{"formula": "TiWPtAl3", "sg": "#38", "xc": "PET-OMat-S (machine-learned potential)", "mean atomic volume [A^3/atom]": 15.3}